First-principles data

crystal, symmetry, system, theory, result
monoclinic AuAsSe, "Cm, monoclinic", at 600 K, r²SCAN+rVV10, "median group velocity v_g of the heat carriers in the most thermally resistive direction 0.77 km s⁻¹; median τ_ph (heat carriers, lowest-κ direction) 12 ps"
monoclinic CrF2, "P21/c, monoclinic", at 300 K, r²SCAN+U, "median phonon group velocity (heat-carrying modes, κ_max direction) 2.3 km s⁻¹; κ-weighted median phonon lifetime for transport along the most conductive direction 2.6 ps"
GeTeSe, C2/m, at 300 K, r²SCAN+rVV10, "median phonon group velocity (heat-carrying modes, κ_max direction) 2.2 km s⁻¹; κ-weighted median phonon lifetime for transport along the most conductive direction 3.6 ps"
monoclinic GaIn2BiS6, "P21/m, monoclinic", at 300 K, r²SCAN+rVV10, "median phonon group velocity (heat-carrying modes, κ_max direction) 1.4 km s⁻¹; κ-weighted median phonon lifetime for transport along the most conductive direction 7.9 ps"
orthorhombic VCuRb2S4, "Fddd, orthorhombic", at 300 K, r²SCAN+rVV10, "median phonon group velocity (heat-carrying modes, κ_max direction) 1.9 km s⁻¹; κ-weighted median phonon lifetime for transport along the most conductive direction 3.3 ps"
CsTmSiS4, P212121, at 600 K, r²SCAN+rVV10, "median group velocity v_g of the heat carriers in the most thermally resistive direction 1.3 km s⁻¹; median τ_ph (heat carriers, lowest-κ direction) 6.6 ps"
MgNiSiO4, Pnma, at 300 K, r²SCAN+U, "median phonon group velocity (heat-carrying modes, κ_max direction) 3.2 km s⁻¹; κ-weighted median phonon lifetime for transport along the most conductive direction 9.2 ps"
MgInAlF6, P312, at 300 K, r2SCAN meta-GGA, "median phonon group velocity (heat-carrying modes, κ_max direction) 1.8 km s⁻¹; κ-weighted median phonon lifetime for transport along the most conductive direction 1.1 ps"
BaMgMnTe3, Cmcm, at 300 K, r²SCAN+rVV10, "median phonon group velocity (heat-carrying modes, κ_max direction) 1.3 km s⁻¹; κ-weighted median phonon lifetime for transport along the most conductive direction 6.0 ps"
trigonal PdBaTeO6, "P312, trigonal", at 300 K, r2SCAN meta-GGA, "median phonon group velocity (heat-carrying modes, κ_max direction) 2.0 km s⁻¹; κ-weighted median phonon lifetime for transport along the most conductive direction 11 ps"
O3-RhNaO2, "R-3m, rhombohedral", at 600 K, r2SCAN meta-GGA, "median phonon group velocity (heat-carrying modes, κ_max direction) 3.2 km s⁻¹; κ-weighted median phonon lifetime for transport along the most conductive direction 6.8 ps"
orthorhombic SnScAuS3, "Cmcm, orthorhombic", at 300 K, r2SCAN meta-GGA, "median phonon group velocity (heat-carrying modes, κ_max direction) 2.0 km s⁻¹; κ-weighted median phonon lifetime for transport along the most conductive direction 1.1 ps"